Calculated properties

At the r2SCAN + Landauer transport level, the Σ3 (771)/(113)[1-10] asymmetric tilt grain boundary in fcc Ir (remark: this method missed its lab check) shows a resistance–area product (RA) of 0.317 fΩ m², a mean electron reflectance with the (771) grain as the incident side of 38.6 %, a mean electron reflectance with the (113) grain as the incident side of 39.4 % and an area-normalised Landauer conductance, G/A of 1.230 ×10¹⁵ S/m². According to LAK + Landauer transport, the Σ5 (310)[001] symmetric tilt grain boundary in bcc W (remark: the same calculation in r2SCAN missed its lab check) has a resistance–area product (RA) of 1.29 fΩ m², a mean probability of electron backscattering at the interface of 49.7 % and an area-normalised Landauer conductance, G/A of 0.3859 ×10¹⁵ S/m². According to PBEsol+SOC + Landauer transport, WSi2 (C11b) (213) twin boundary (remark: the same calculation in r2SCAN missed its lab check on pure metals' clean boundaries; sensitive to the cell, as the crystal has few channels) has a resistance–area product (RA) of 16.6 fΩ m², a mean probability of electron backscattering at the interface of 71.9 % and an area-normalised Landauer conductance, G/A of 0.04339 ×10¹⁵ S/m². According to r2SCAN + Landauer transport, the (332)[1-10] symmetric tilt grain boundary in θ-CuAl2 (remark: this method missed its lab check on pure metals' clean boundaries; may include another fault beside the boundary; may not be converged) has a resistance–area product (RA) of 0.464 fΩ m², a mean probability of electron backscattering at the interface of 30.7 % and an area-normalised Landauer conductance, G/A of 0.6618 ×10¹⁵ S/m². At the LAK + Landauer transport level, the L12-Al3Sc(111)/O (15 nm⁻²)/L12-Al3Sc(111) stack (bottom to top, close-packed rows parallel, leads twinned) (remark: the same calculation in r2SCAN missed its lab check on sharp joins of pure metals; an idealized interface; a lower structure may exist) shows a resistance–area product (RA) of 63.3 fΩ m², a mean probability of electron backscattering at the interface of 97.2 % and an area-normalised Landauer conductance, G/A of 0.01534 ×10¹⁵ S/m². At the r2SCAN + Landauer transport level, the bcc W(110) / C54 TiSi2(001) junction (layers listed bottom to top, 11:4 surface-cell match, strain up to 1.7%, close-packed rows of each crystal rotated 12° from those of the previous one, a < b < c setting) (remark: this method missed its lab check on sharp joins of pure metals; an idealized interface) shows a resistance–area product (RA) of 2.01 fΩ m², a 1 − T̄ for electrons incident from the lower W (T̄ = mean transmission probability) of 65.2 %, a ⟨R⟩ from the top TiSi2 side of 47.1 % and an area-normalised Landauer conductance, G/A of 0.2800 ×10¹⁵ S/m². According to r2SCAN + Landauer transport, the bcc Mo(110) / C11b WSi2(110) junction (stacking from bottom to top, 10:4 coincidence cell, strain ≤ 0.7%, close-packed rows rotated by 5° from one crystal to the next) (remark: this method missed its lab check on sharp joins of pure metals; an idealized interface; sensitive to the cell, as the crystal has few channels; a lower structure may exist) has a resistance–area product (RA) of 8.75 fΩ m², a 1 − T̄ for electrons incident from the lower Mo (T̄ = mean transmission probability) of 93.3 %, a ⟨R⟩ from the top WSi2 side of 41.7 % and an area-normalised Landauer conductance, G/A of 0.07712 ×10¹⁵ S/m². According to PBEsol + Landauer transport, the asymmetric 48.2° grain boundary (5 -7 1)/(-1 -1 1) (Σ15) in fluorite PtAl2 (remark: the same calculation in r2SCAN missed its lab check on pure metals' clean boundaries; a form of nearly equal energy has another resistance) has a resistance–area product (RA) of 0.987 fΩ m², a mean electron reflectance with the (5 -7 1) grain as the incident side of 46.8 %, a mean electron reflectance with the (-1 -1 1) grain as the incident side of 48.1 % and an area-normalised Landauer conductance, G/A of 0.4809 ×10¹⁵ S/m². According to r2SCAN + Landauer transport, the Σ9(114) boundary between two fcc Au grains tilted symmetrically about [1-10] (remark: this method missed its lab check; a lower structure may exist; may depend on the cell's size) has a resistance–area product (RA) of 0.140 fΩ m², a mean probability of electron backscattering at the interface of 10.9 % and an area-normalised Landauer conductance, G/A of 0.7830 ×10¹⁵ S/m². At the PBEsol + Landauer transport level, the fcc Ir(111) / C40 VSi2(0001) junction (listed from the bottom up, matched at 3:1 surface cells, strained by up to 2%, close-packed rows parallel) (remark: the same calculation in r2SCAN missed its lab check on sharp joins of pure metals; an idealized interface) shows a resistance–area product (RA) of 2.17 fΩ m², a 1 − T̄ for electrons incident from the lower Ir (T̄ = mean transmission probability) of 86.4 %, a ⟨R⟩ from the top VSi2 side of 31.8 % and an area-normalised Landauer conductance, G/A of 0.2726 ×10¹⁵ S/m². At the PBEsol + Landauer transport level, the Σ41 (443)[1-10] symmetric tilt grain boundary in CsCl-type NiAl (remark: the same calculation in r2SCAN missed its lab check on pure metals' clean boundaries) shows a resistance–area product (RA) of 0.735 fΩ m², a mean probability of electron backscattering at the interface of 44.2 % and an area-normalised Landauer conductance, G/A of 0.6008 ×10¹⁵ S/m². According to LAK + Landauer transport, the hcp Ru(0001) / 7.3 O atoms per nm² / CsCl-type NiAl(110) junction (listed bottom to top, 13:7 surface-cell match, strain ≤ 1.1%, close-packed rows parallel) (remark: the same calculation in r2SCAN missed its lab check on sharp joins of pure metals; an idealized interface; a lower structure may exist) has a resistance–area product (RA) of 1.89 fΩ m², a 1 − T̄ for electrons incident from the lower Ru (T̄ = mean transmission probability) of 78.0 %, a ⟨R⟩ from the top NiAl side of 63.4 % and an area-normalised Landauer conductance, G/A of 0.3740 ×10¹⁵ S/m². According to r2SCAN + Landauer transport, the Σ3(55-4)/(-1-18)[1-10] asymmetric tilt GB in bcc Mo (remark: this method missed its lab check; may not be converged) has a resistance–area product (RA) of 0.791 fΩ m², a mean electron reflectance with the (55-4) grain as the incident side of 48.6 %, a mean electron reflectance with the (-1-18) grain as the incident side of 49.8 % and an area-normalised Landauer conductance, G/A of 0.6216 ×10¹⁵ S/m². According to PBEsol + Landauer transport, the fcc aluminum grain boundary (Σ5, symmetric tilt, (210) plane, [001] axis) (remark: the same calculation in r2SCAN missed its lab check) has a resistance–area product (RA) of 0.385 fΩ m², a mean probability of electron backscattering at the interface of 36.6 % and an area-normalised Landauer conductance, G/A of 0.9493 ×10¹⁵ S/m². According to PBEsol+SOC + Landauer transport, the hcp Ru(0001) / CrB-type HfAl(001) junction (listed from the bottom up, matched at 8:3 surface cells, strained by up to 2%, close-packed rows parallel) (remark: the same calculation in r2SCAN missed its lab check on sharp joins of pure metals; an idealized interface) has a resistance–area product (RA) of 2.73 fΩ m², a 1 − T̄ for electrons incident from the lower Ru (T̄ = mean transmission probability) of 85.8 %, a ⟨R⟩ from the top HfAl side of 41.4 % and an area-normalised Landauer conductance, G/A of 0.2326 ×10¹⁵ S/m². According to PBEsol+SOC + Landauer transport, iridium in place of aluminum at an asymmetric 52.2° Σ75 (3 -4 0)/(2 -11 10) grain boundary in IrAl with the CsCl structure (most favorable arrangement found at an antisite density of 5.95 nm⁻²) (remark: the same calculation in r2SCAN missed its lab check on pure metals' clean boundaries; may not be converged) has a resistance–area product (RA) of 8.60 fΩ m², a mean electron reflectance with the (3 -4 0) grain as the incident side of 72.3 %, a mean electron reflectance with the (2 -11 10) grain as the incident side of 72.7 % and an area-normalised Landauer conductance, G/A of 0.08427 ×10¹⁵ S/m². According to r2SCAN + Landauer transport, TiSi2 (C54) (103) twin boundary (in the a<b<c setting) (remark: this method missed its lab check on pure metals' clean boundaries) has a resistance–area product (RA) of 1.14 fΩ m², a mean probability of electron backscattering at the interface of 40.0 % and an area-normalised Landauer conductance, G/A of 0.3522 ×10¹⁵ S/m². At the LAK + Landauer transport level, the [1-210] symmetric tilt grain boundary with boundary plane (50-51) in hcp Ru (remark: the same calculation in r2SCAN missed its lab check) shows a resistance–area product (RA) of 0.508 fΩ m², a mean probability of electron backscattering at the interface of 42.2 % and an area-normalised Landauer conductance, G/A of 0.8300 ×10¹⁵ S/m². At the r2SCAN + Landauer transport level, the hcp Ru(0001) / 7.1 O atoms per nm² / fcc Rh(111) junction (listed from the bottom up, strained by up to 0.3%, close-packed rows parallel) (remark: this method missed its lab check on sharp joins of pure metals; an idealized interface; it has moments that may be an artifact) shows a resistance–area product (RA) of 0.622 fΩ m², a 1 − T̄ for electrons incident from the lower Ru (T̄ = mean transmission probability) of 49.0 %, a mean electron reflectance for downward incidence from the upper Rh of 59.8 % and an area-normalised Landauer conductance, G/A of 0.8745 ×10¹⁵ S/m². At the LAK + Landauer transport level, the bcc W(110) / 6 atomic planes of Ta-terminated anti-CdI2-type Ta2N(0001) / bcc W(110) junction (stack given from the bottom up, 9/8/9 in-plane cell matching, maximum strain 2.1%, parallel close-packed rows) (remark: the same calculation in r2SCAN missed its lab check on sharp joins of pure metals; an idealized interface) shows a resistance–area product (RA) of 2.49 fΩ m², a mean probability of electron backscattering at the interface of 63.2 % and an area-normalised Landauer conductance, G/A of 0.2532 ×10¹⁵ S/m². At the r2SCAN + Landauer transport level, the asymmetric 46.4° grain boundary (12 -11 5)/(16 -3 -5) (Σ29) in fluorite CoSi2 (remark: this method missed its lab check on pure metals' clean boundaries; a lower structure may exist; may not be converged) shows a resistance–area product (RA) of 2.02 fΩ m², a mean electron reflectance with the (12 -11 5) grain as the incident side of 62.3 %, a mean electron reflectance with the (16 -3 -5) grain as the incident side of 61.6 % and an area-normalised Landauer conductance, G/A of 0.3067 ×10¹⁵ S/m². According to r2SCAN + Landauer transport, the Si-terminated fluorite NiSi2(111) / 7 atomic planes of N-terminated rock-salt TiN(111) / Si-terminated fluorite NiSi2(111) junction (listed from the bottom up, matched at 7:12:7 surface cells, strained by up to 1.9%, each crystal's close-packed rows turned from the last one's by 11° then 11°, the two leads aligned) (remark: this method missed its lab check on sharp joins of pure metals; an idealized interface) has a resistance–area product (RA) of 3.59 fΩ m², a mean probability of electron backscattering at the interface of 66.3 % and an area-normalised Landauer conductance, G/A of 0.1844 ×10¹⁵ S/m². According to PBEsol + Landauer transport, the fcc Rh(111) / L12 Al3Sc(111) junction (stacking from bottom to top, 13:3 coincidence cell, strain ≤ 1.7%, close-packed rows rotated by 16° from one crystal to the next) (remark: the same calculation in r2SCAN missed its lab check on sharp joins of pure metals; an idealized interface) has a resistance–area product (RA) of 1.27 fΩ m², a 1 − T̄ for electrons incident from the lower Rh (T̄ = mean transmission probability) of 80.7 %, a ⟨R⟩ from the top Al3Sc side of 24.6 % and an area-normalised Landauer conductance, G/A of 0.4143 ×10¹⁵ S/m². At the r2SCAN + Landauer transport level, the (30-34) twin boundary in WC-type WC (remark: this method missed its lab check on pure metals' clean boundaries; a lower structure may exist) shows a resistance–area product (RA) of 6.83 fΩ m², a mean probability of electron backscattering at the interface of 64.6 % and an area-normalised Landauer conductance, G/A of 0.09456 ×10¹⁵ S/m². At the PBEsol + Landauer transport level, the fcc copper (111) junction containing 12 silicon atoms per square nanometre at the interface (bottom to top, close-packed rows parallel, leads twinned) (remark: the same calculation in r2SCAN missed its lab check on sharp joins of pure metals; an idealized interface; a lower structure may exist) shows a resistance–area product (RA) of 0.388 fΩ m², a mean probability of electron backscattering at the interface of 30.2 % and an area-normalised Landauer conductance, G/A of 0.7781 ×10¹⁵ S/m². According to LAK + Landauer transport, the MnP-type NiSi(010) / about 5 Å of melt-quenched TaN / MnP-type NiSi(010) junction (the lowest in energy of 3 small samples, listed from the bottom up, close-packed rows parallel) (remark: the same calculation in r2SCAN missed its lab check on sharp joins of pure metals; a learned potential made the glass; the film has reacted with the leads) has a resistance–area product (RA) of 4.93 fΩ m², a mean probability of electron backscattering at the interface of 73.5 % and an area-normalised Landauer conductance, G/A of 0.1491 ×10¹⁵ S/m². According to LAK + Landauer transport, the fcc Cu(001) / bcc Mo(001) junction (stacking from bottom to top, 8:5 coincidence cell, strain ≤ 0.8%, close-packed rows rotated by 18° from one crystal to the next) (remark: the same calculation in r2SCAN missed its lab check; an idealized interface) has a resistance–area product (RA) of 1.06 fΩ m², a 1 − T̄ for electrons incident from the lower Cu (T̄ = mean transmission probability) of 53.4 %, a mean electron reflectance for downward incidence from the upper Mo of 56.7 % and an area-normalised Landauer conductance, G/A of 0.5187 ×10¹⁵ S/m². At the LAK + Landauer transport level, the Σ3 (77-2)/(1 1 10)[1-10] asymmetric tilt grain boundary in bcc Ta (remark: the same calculation in r2SCAN missed its lab check) shows a resistance–area product (RA) of 0.640 fΩ m², a mean electron reflectance with the (77-2) grain as the incident side of 50.7 %, a mean electron reflectance with the (1 1 10) grain as the incident side of 52.3 % and an area-normalised Landauer conductance, G/A of 0.8042 ×10¹⁵ S/m². According to PBEsol + Landauer transport, the Mo-terminated A15 Mo3Al(001) / 7 atomic planes of N-terminated rock-salt TiN(111) / Mo-terminated A15 Mo3Al(001) junction (listed from the bottom up, matched at 3:10:3 surface cells, strained by up to 3.1%, close-packed rows parallel) (remark: the same calculation in r2SCAN missed its lab check on sharp joins of pure metals; an idealized interface; may not be converged; a lower structure may exist) has a resistance–area product (RA) of 4.85 fΩ m², a mean probability of electron backscattering at the interface of 73.8 % and an area-normalised Landauer conductance, G/A of 0.1522 ×10¹⁵ S/m².